1. MnCu₂Au₅ [Pbam]: DFT (r2SCAN) dNN(Mn–Au) 2.72 Å, dNN(Cu–Au) 2.75 Å
2. Sr₂Pd₃AlSn₄ [P-4m2]: DFT (r2SCAN) hyperbolic bandwidth 0.00 eV, mean imaginary dielectric constant ε₂ due to interband transitions at wavelengths of 800 to 2500 nm 33
3. ordered Ba₀.₅Sr₀.₅As₂ [Pm]: r2SCAN+rVV10 average QTAIM charge of Ba 1.27 e, average QTAIM charge of Sr 1.39 e, average QTAIM charge of As -0.67 e
4. HoErO₂(CN₂) [P3m1]: DFT (r2SCAN) (remark: 4f levels left out) energy above the hull (EAH) 0.0 meV atom⁻¹, ρ_calc 7.10 g/cc
5. Rb₃Cu₃P₂ [R-3m]: r2SCAN+rVV10 dNN(Cu–P) 2.23 Å, dNN(Rb–P) 3.41 Å, distance between nearest rubidium atoms 3.68 Å
6. SrPt₂Al₃ [C2/m]: DFT (r2SCAN) DOS at EF with SOC 0.42 per eV per atom
7. Y₃Ni₇Si₄ [C2/m]: DFT (r2SCAN) yttrium 4d density of states at the Fermi energy per eV per yttrium atom 0.47, nickel 3d density of states at the Fermi energy per eV per nickel atom 0.51, silicon 3p density of states at the Fermi energy per eV per silicon atom 0.41
8. CaSn(CO₃)₂ [R-3]: r2SCAN + spin-orbit coupling spin-orbit-induced spin splitting in the valence band 0.00 meV, coefficient α of the SOC-induced valence-band spin splitting 0.00 eV Å, spin-orbit-induced spin splitting in the conduction band 0.00 meV, CB spin-splitting coefficient α 0.00 eV Å
9. C₁₁H₁₅NO₅ [P-1]: r2SCAN + spin-orbit coupling spin-orbit-induced spin splitting in the valence band 0.00 meV, coefficient α of the SOC-induced valence-band spin splitting 0.00 eV Å, spin-orbit-induced spin splitting in the conduction band 0.00 meV, CB spin-splitting coefficient α 0.00 eV Å
10. PtSi [P63/mmc]: DFT (r2SCAN) platinum 5d density of states at the Fermi energy per eV per platinum atom 0.20, silicon 3p density of states at the Fermi energy per eV per silicon atom 0.31
11. ZnInGa3 [I4mm]: DFT (r2SCAN) volume per atom 19.4 Å3/atom
12. NbW₂Mo₅ [I4/mmm]: DFT (r2SCAN) distance between nearest molybdenum atoms 2.75 Å, dNN(Nb–Mo) 2.75 Å, dNN(W–Mo) 2.75 Å
13. LaPt₂ [Cmcm]: DFT (r2SCAN) C11 186 GPa, C12 115 GPa, C13 115 GPa, C22 178 GPa, C23 83.2 GPa, C33 199 GPa
14. Tl₅V₃Cl₁₂ [P-62m]: r2SCAN+U+rVV10 DOS at EF with SOC 0.24 per eV per atom
15. NaPH2 [C2/c]: r2SCAN shifted to the HSE06 gap n∞ 1.96, ε∞ 3.85, n(589 nm) 2.06, optical birefringence (λ → ∞) 0.107, optical anisotropy Δn (589 nm) 0.168, Abbe number Vd 12
16. Ni₂S₃ (dinickel trisulfide) [R-3c]: DFT (r2SCAN) volume per atom 14.9 Å3/atom